Computed values

Formula, Space group, System, Functional, Remark, Result
reaction of OH⁻ with the SiGe oxide model cluster Ge(OH)₃-OSiH₃ in water that breaks the Ge–O bond, -, "extra explicit waters: 3, etchant: 1 M, mechanism: associative, path: alternative to the lowest found", ωB97M-V/SMD//B3LYP-D4, this method missed its lab check, Δ‡G at 25 °C (greatest increase from the reactants or any preceding local minimum) 34.1 kJ mol⁻¹
amorphous Al₂O₃ with an amorphous HfO₂ overlayer, -, Hf atom (bonded to 5 O at 2.02 to 2.34 Å and 1 Hf at 3.43 Å; 1.9 Å from the defect's centre; 2.2 Å into the amorphous HfO2 from the interface) at an O vacancy (charge 0; 3.1 Å into the amorphous HfO2 from the interface) in a stack, r2SCAN ΔSCF on HSE06 geometries, atoms' shifts narrowly missed their lab check; one small model of the interface; the frozen core made Hf's shifts 21% too large in test molecules, change in the same atom's Hf 4f binding energy on introducing the defect -0.02 eV
pair of neutral Cr and Zn atoms in vacuum, -, most stable electronic state found within the spin-unrestricted approach, scalar-relativistic r2SCAN, -, number of unpaired electrons (n_α − n_β) at r = 0.25 Å 2; number of unpaired electrons (n_α − n_β) at r = 0.3 Å 2; number of unpaired electrons (n_α − n_β) at r = 0.35 Å 2; number of unpaired electrons (n_α − n_β) at r = 0.4 Å 2; number of unpaired electrons (n_α − n_β) at r = 0.45 Å 2; number of unpaired electrons (n_α − n_β) at r = 0.6 Å 2
polar orthorhombic HfO₂ doped with 6.25% Sc (cation-site basis) with both compensating (1.56%) and uncompensated (1.56%) vacancies on the O sites, -, "cell relaxed to zero stress, single Hf₃₀Sc₂O₆₂ SQS, all units switched together via the tetragonal structure", HSE06 on r2SCAN+rVV10 geometries, -, theoretical bandgap energy (at the transition state) 2.49 eV
a free-standing (100) film of 8 cation layers cut from rock salt (Fm-3m) MgO, -, "2×2 cell, with 2 × (O replaced by NH) on each face per 35 Å² cell", r2SCAN+rVV10, not checked against measurements, "surface stress σ_s parallel to the 5.92 Å side of the cell (+ tensile, − compressive) 0.24 N/m; surface stress perpendicular to the 5.92 Å cell edge (tensile positive) 0.24 N/m; absolute shear surface stress along the 5.92 Å lattice vector 0.00 N/m"
MnCp2 adsorbed on bare Cu(111), -, "coverage 1.14 per nm², intact", r2SCAN+rVV10, -, shortest adsorbate-surface C(ads)···Cu(surf) contact (non-bonded) 2.84 angstrom
pair of neutral Tl and Pb atoms in vacuum, -, "lowest electronic state found, head-on collision, vs. center-of-mass energy", scalar-relativistic LDA, not checked against measurements, closest-approach distance at 300 eV 1.077 angstrom; closest-approach distance at 1000 eV 0.817 angstrom; closest-approach distance at 3000 eV 0.610 angstrom
amorphous In-Ga-Zn oxide (In:Ga:Zn = 5:1:6), -, "In atom (bonded to 5 O; 3.11 Å from the defect) at interstitial H (charge -1; as a hydroxyl; nearest metals In at 2.6 Å, In at 2.7 Å, In at 2.7 Å, Zn at 2.8 Å and Ga at 2.9 Å)", HSE06 on r2SCAN geometries, "such values missed their lab check, which had only other elements; a learned potential made the glass; metals trap two of the electrons, and in HSE06 such forms are almost never as stable as charge +1; includes a lasting rearrangement of the glass", ¹¹⁵In quadrupolar coupling constant C_Q -127 MHz
2H-WSe2 (P63/mmc) with Nb on 12.5% of the W sites (2.0×10²¹ cm⁻³), -, "bulk layered crystal, periodic array of neutral dopants, at the undoped r2SCAN+rVV10 lattice, no spin-orbit coupling", TASK on r2SCAN+rVV10 geometries, not checked against measurements, depth of E_F below the valence-band edge for rigid undoped-host bands with the same hole count 0.460 eV; rigid-band density of states at the Fermi level of the undoped host at the same hole concentration 1.1e+22 per eV per cm³
CH₃CH₂CH/Co(0001) adsorption system, -, -, rev-vdW-DF2, -, "q_Bader(ads) -0.40 e; adsorbate-induced work function change, one adsorbate per 0.85 nm² -0.60 eV; highest harmonic wavenumber of the adsorbate 3013 cm-1"
Si₀.₅Ge₀.₅(100)-(2×1) with the dangling bond of each dimer atom saturated by one H, -, "methylsilane adsorbed, simulation cell cross-section 1.22 nm²", optB88-vdW//r2SCAN+rVV10, not checked against measurements; one random arrangement of the alloy, molecular adsorption energy (negative if bound) -0.34 eV
gas-phase reaction In(iBu)Cl2 → InCl2 + iBu, -, -, PBE0-D3(BJ), -, "r(In-C), leaving ligand, reactant geometry 2.149 angstrom; overall Wiberg-Mayer bond order between the leaving ligand and the rest of the complex 0.86; relaxed bond force constant k_relaxed for the bond that dissociates 184 N/m; Q_Bader(L), L = leaving ligand, reactant geometry -0.21 e; vertical electronic dissociation energy (unrelaxed fragments) 285 kJ mol⁻¹"
gaseous P(SiH3), -, name: (silyl)phosphorus, CCSD(T)//ωB97X-D3(BJ), not checked against measurements, vertical ionisation energy (VIE) 9.66 eV; AIE (cation rearranges) 8.09 eV; VEA 1.45 eV; adiabatic electron affinity 1.62 eV; vertical electron detachment energy of the anion 1.76 eV
monoclinic (P21/c) HfO2 with Mg on 6.25% of the cation sites and Ta on 12.5% of the cation sites, -, "stress-free, one quasi-random Hf26Ta4Mg2O64 cell", r2SCAN+rVV10, -, lattice angle β 99.2 deg; unit-cell volume per cation site 33.78 Å^3
Fe(CO) + CO dissociation channel of the isolated Fe(CO)₂ molecule, -, -, B2GP-PLYP-D3(BJ)//ωB97X-D3(BJ), not checked against measurements; spin-contaminated; a ground state's spin is unsure, bond dissociation energy (BDE) at 0 K 1.91 eV
beta-Si₃N₄, P6₃/m, "Rh-on-Si substitution, spin state with total moment 1 μB for defect charge -4 and 0 μB for defect charge -5", DD-r2SCAN, an unsure charge correction; such values missed their lab check, "reorganization energy in charge state -4, from the optimized geometry of charge state -5 0.91 eV; mean number of phonons emitted (Huang–Rhys factor) on relaxing in charge state -4 from the charge -5 geometry 23; effective phonon frequency ħΩ for charge state -4 in the -4/-5 configuration coordinate diagram 32 meV; reorganization energy in charge state -5, from the optimized geometry of charge state -4 1.06 eV; mean number of phonons emitted (Huang–Rhys factor) on relaxing in charge state -5 from the charge -4 geometry 21; effective phonon frequency ħΩ for charge state -5 in the -4/-5 configuration coordinate diagram 43 meV"
"(In, Y)-codoped w-AlN with In on 8.33% and Y on 8.33% of cation sites", -, "zero stress, one Al₄₀In₄Y₄N₄₈ special quasirandom structure (SQS)", r2SCAN+rVV10, not checked against measurements, a-axis lattice constant 3.197 angstrom; c-axis lattice constant 5.091 angstrom
alpha-quartz SiO₂, -, "Hf-on-Si substitution, charge 0, atom: O with 2 Si at 1.62 to 1.63 Å, 3.4 Å from the defect", HSE06 ΔSCF on r2SCAN geometries, such values missed their lab check, O 1s core-level shift (CLS) referenced to the ideal bulk crystal 0.10 eV
HfSiO₄, I4₁/amd, P interstitial, r2SCAN with HSE06 band edges, a lower state may be missing; an unsure finite-size correction; the host's gap may be too narrow, (3+/5+) thermodynamic transition level above the valence band edge 2.58 eV; (3+/5+) thermodynamic transition level below the conduction band edge 4.66 eV; (+/3+) thermodynamic transition level above the valence band edge 3.70 eV; (+/3+) thermodynamic transition level below the conduction band edge 3.54 eV
elementary step MoOI₂* → MoOI* + I* on O-covered Mo(110) with 10.7 preadsorbed O atoms per nm², -, cell cross-section 1.12 nm^2, optB88-vdW//rev-vdW-DF2, "the same calculation in rev-vdW-DF2 missed its lab check on clean surfaces' barriers; the layer rearranges into a higher form than its reference, and a lower one may exist; an adsorbed state may be short-lived; the layer has a lower arrangement that the search missed; the barrier may be too high, as the path starts above the reactants' lowest state; no saddle, and the path may rise further", "activation energy along the proposed path, from the adsorbed reactant 1.88 eV"
the reaction SiI3CH2CHCH2* → SiI2CH2CHCH2* + I* on Si-terminated IrSi(011) (axes b < a < c), -, -, harmonic transition-state theory on r2SCAN+rVV10//rev-vdW-DF2, the same calculation in rev-vdW-DF2 missed its lab check on barriers, "base-10 logarithm of the forward reaction rate constant in s⁻¹ at 200 °C 5.0; base-10 logarithm of the forward reaction rate constant in s⁻¹ at 300 °C 6.4; base-10 logarithm of the forward reaction rate constant in s⁻¹ at 400 °C 7.4; log10(k_rev/s⁻¹) at 300 °C, per site at unit coverages -11.0; log10 of the reactive sticking coefficient at 300 °C 0.0"
"aminated monoclinic HfO2(001), with 3.8 bridging NH2 and 3.8 bridging OH per nm², after replacing 3.8 NH2 per nm² by Cl", -, 1.05 nm² cell, r2SCAN+rVV10, the starting surface has a lower form, HOMO level of the slab's upper half relative to vacuum -7.54 eV; conduction band edge of the slab's upper half on the absolute (vacuum) scale -3.13 eV
gaseous P(O)H2, -, name: dihydridooxophosphorus, ωB97M-V without VV10//ωB97X-D3(BJ), -, dipole moment 2.99 D
orthorhombic Sb₂Se₃, Pnma, "As-on-Sb substitution, at the 4c position, 5 × Se at ⟨d⟩ = 2.84 Å", r2SCAN+rVV10 with HSE06 band edges, a charge may not be stable; a further charge may be stable, "maximum stable charge state, q_max 2 e; lowest charge state that is stable -2 e"